{"compound": "yttrium bismuth indium sulfide Y5Bi2InS12", "space_group": "C2/c, #15", "method": "DFT-HSE06", "calculated Eg^dir [eV]": 2.20, "density [g/cm^3]": 4.39}
{"compound": "platinum molybdenum sulfide PtMo17S36", "space_group": "Amm2, #38", "method": "HSE06+D3", "average volume per atom [Å³ per atom]": 16.7}
{"compound": "LiCuGaAlS4", "space_group": "P2221, #17", "system": "P substitutional on S", "method": "r²SCAN+rVV10", "RT width of the acceptor PL band [eV]": 0.24}
{"compound": "Ba6MgPd2W3O18", "space_group": "I4/mmm, #139", "method": "DFT-HSE06", "calculated bandgap energy [eV]": 1.90}
{"compound": "Sr7Ta2O12", "space_group": "R32", "method": "DFT-r2SCAN", "average volume per atom [Å³ per atom]": 15.6}
{"compound": "Nb4N5", "space_group": "I-4m2", "system": "(001) surface, slab: large", "method": "RPBE", "ΔE_H (RPBE) [eV]": -0.68}
{"compound": "K6FeSi8", "space_group": "P-1", "method": "DFT-HSE06", "calculated bandgap energy [eV]": 1.20}
{"compound": "PaSc5C5", "space_group": "Cm", "system": "interstitial He", "method": "DFT-r2SCAN", "binding energy Eb of one inserted He atom [eV]": -0.67, "volume change on inserting one He atom [Å³]": 3.6, "change in total cell magnetisation on addition of one helium atom [Bohr magnetons]": 0.00}
{"compound": "intermetallic Nb5CoGa2", "space_group": "I4/mcm, #140", "method": "DFT-r2SCAN", "B0 [GPa]": 173}
{"compound": "lithium indium fluoride LiInF4", "space_group": "Pbcn, #60", "method": "DFT-HSE06", "calculated bandgap energy [eV]": 6.65}
{"compound": "intermetallic ScNiAl", "space_group": "P-62m, #189", "method": "DFT-r2SCAN", "average volume per atom [Å³ per atom]": 15.7}
{"compound": "Ni3Pt13", "space_group": "Amm2", "method": "DFT-r2SCAN", "calculated bandgap energy [eV]": 0.00}